Computed values

| Crystal | System | Functional | Remark | Result |
|---|---|---|---|---|
| 4H-SiC | defect pair of a Ga-on-Si substitution and a Mg-on-Si substitution, ground-state structure at each charge state q | DD-r2SCAN | not checked against measurements | lowest principal value of the force dipole tensor at defect charge q = 0 (positive when it dilates the crystal) 13.3 eV; second-largest principal component of the elastic dipole tensor for charge state 0 (positive if the defect expands the lattice) 18.6 eV; highest principal component of the elastic dipole tensor, P_max (charge state 0, positive for expansion of the host) 19.7 eV |
| gallium zinc oxide (amorphous, 1 Ga per 2 Zn) | Zn atom (bonded to 4 O; 2.44 Å from the defect) at interstitial H (charge -1; as H on metal; nearest metals Zn at 1.6 Å, Zn at 2.0 Å, Zn at 2.4 Å, Ga at 2.5 Å and Ga at 2.9 Å) | r2SCAN | not checked against measurements; a learned potential made the glass; usually not the lowest form at this charge; includes a lasting rearrangement of the glass; without the cell's charged background, about 0.2 eV higher per unit of positive charge; with the core hole its sign may differ | Zn 1s BE shift (initial state only) vs. mean Zn BE of the defect-free film 0.12 eV; initial-state zinc 1s core-electron binding energy minus that of the same atom without the defect 0.28 eV |
| pristine ruthenium (0001) surface | one impact of a neutral 5 eV Cl atom, incidence along the surface normal, lateral distance 0.77 Å to an Ru at the top and 1.30 Å to an Ru 2.0 Å below the top, slab temperature 0 K, at peak projectile force | PBEsol on r2SCAN geometries | not checked against measurements; one trajectory, not a mean | potential energy with respect to the substrate at rest and the projectile at infinite separation 1.30 eV |
| polar Pca2₁ phase of HfO2 with 6.25 cat.% Li and compensating vacancies on 4.69% of O sites | zero stress, one Hf30Li2O61 SQS supercell, best unconstrained minimum-energy path found for switching 32 f.u. | r2SCAN+rVV10 | - | V‡ per cation site 33.19 Å3; calculated bandgap energy (at the transition state) 4.70 eV |
| bare GaAs(110) | surface Ga atom (bonded to 3 As, and to Cl of the adsorbate; 0.3 Å below the adsorbate-free surface's top heavy atom) beside the adsorbed product of the step TiCl4 → TiCl3* + Cl*, coverage 0.74 per nm² | PBEsol ΔSCF on r2SCAN+rVV10 geometries | its lab check passed, but had no case like this; its calibration, in a metal, may not carry over; the product may have lower forms | binding energy Eb of the gallium 2p3/2 level with respect to the vacuum level of the surface without adsorbates (calibrated to one measured line) 1121.77 eV |
| sphalerite (ZnS) | Mg-on-Zn substitution | HSE06 | - | only thermodynamically stable charge state 0.00 e |
| beta-Ga2O3 | Au-on-Ga substitution, charge +1, spin 1/2, on the Ga site with 6 O at a mean 2.00 Å, about C1 symmetry, nucleus: Au with 6 O at 1.99 to 2.25 Å, part of the defect and with the most spin | HSE06 | transition-metal guests' couplings missed their lab check; the orbital term is left out, and may be large | ¹⁹⁷Au isotropic hyperfine coupling constant -74.9 MHz; ¹⁹⁷Au anisotropic hyperfine coupling b (A∥ = a + 2b) 18.0 MHz |
| amorphous In-Ga oxide (In:Ga = 2:1) | Ga atom (bonded to 5 O; 3.96 Å from the defect) (the higher in coupling of 2 such) at an O vacancy (charge +2; the missing O was bonded to 4 In; nearest metals In at 2.2 Å, In at 2.4 Å, In at 2.6 Å, In at 2.7 Å and In at 3.5 Å) | LAK on r2SCAN geometries | such values missed their lab check; a learned potential made the glass | ⁷¹Ga C_Q -17.8 MHz |
| reaction Ir(MeCp)(cod)* → Ir(MeCp)* + cod* on Ir(211) precovered with 7.7 O per nm² | 1.82 nm² cell, cod: 1,5-cyclooctadiene | r2SCAN+rVV10//rev-vdW-DF2 | the same calculation in rev-vdW-DF2 missed its lab check on clean surfaces' barriers; DFT didn't follow the whole path | transition-state energy relative to the gas-phase reactant -1.64 eV |
| Tm-doped, O-deficient tetragonal ZrO2 (P42/nmc) with Tm on 6.25% of cation sites and compensating vacancies on 1.56% of O sites | zero external stress, random alloy modelled by one Zr30Tm2O63 SQS | r2SCAN+rVV10 | - | effective coordination number of thulium 7.7; mean bond length around Tm 2.300 Å; effective coordination number of zirconium 6.8; mean bond length around Zr 2.159 Å; effective coordination number of oxygen 3.5; mean bond length around O 2.166 Å |
| oxidation of the Si–Ge bond in the SiGe cluster model Si(GeH3)(OH)2-GeH3 by HO2⁻ in water | extra explicit H2O: 2, etchant: 1 mol/L, reaction type: multistep oxidation | LC-ωPBE-D3(BJ)/SMD//B3LYP-D4 | this method missed its lab check; no saddle was found, so a constrained structure stands in for it | free energy of the Si–O bond-forming transition state TS1 relative to the isolated reactants at 25 °C 29.3 kJ mol⁻¹ |
| the reaction Co(acac)2(g) → Co(s) + 9/2 C(s) + 2 CO2(g) + 7/2 CH4(g) | acac: acetylacetonate | optB88-vdW//rev-vdW-DF2 | this method missed its lab check, putting depositions too far uphill | ΔE_elec of reaction -2.88 eV; Gibbs free energy change at 200 °C for gaseous reactants and products each at 1 bar -5.96 eV; Gibbs free energy change at 300 °C for gaseous reactants and products each at 1 bar -6.53 eV; Gibbs free energy change at 400 °C for gaseous reactants and products each at 1 bar -7.10 eV |
| amorphous La2Si2O7 | reaction Si-O + NH3 → Si-NH2 + H-O of one molecule with one Si-O bond, at one 1.62 Å bond picked for a low transition state, with the attacked Si bonded to 4 O, and the leaving O to 1 Si and 2 La at angles of 85° and 125° to the bond | r2SCAN+rVV10 | a learned potential made the glass; other bonds change too; the highest of 3 saddles; a higher saddle may lie on the way | zero-point energy correction to the transition-state energy relative to the free gas and the empty glass 0.05 eV |
| molybdenum interstitial in amorphous TiSi2O6 | q = +3 e, Fermi level in mid-gap, arithmetic mean over the global-minimum sites of the cells | r2SCAN+rVV10 on r2SCAN geometries | not checked against measurements; a learned potential made the glass | solution energy with bulk molybdenum as the reference state 0.99 eV; dissolution energy with respect to a free Mo atom -5.00 eV |
| m-ZrO2 | defect pair of a Si-on-Zr substitution and the O vacancy, charge 0, on the O site with 3 Zr at 2.05 to 2.16 Å, atom: Si with 3 O at 1.69 to 1.80 Å, part of the defect | PBEsol ΔSCF on r2SCAN geometries | such values missed their lab check; the frozen core may make Si's shifts 10 to 20% too large | ΔEB(Si 2p) relative to Si_Zr (q = 0) -1.57 eV |
| amorphous 1:3:6 indium-gallium-zinc oxide | O atom (bonded to 1 Ga and 3 Zn; 3.21 Å from the defect) at an O vacancy (charge 0; the missing O was bonded to 1 Ga and 3 Zn; nearest metals Ga at 1.6 Å, Zn at 1.6 Å, Zn at 2.1 Å, Zn at 2.4 Å and Ga at 3.4 Å) | HSE06 on r2SCAN geometries | such values missed their lab check; a learned potential made the glass | NQCC C_Q for ¹⁷O 2.78 MHz |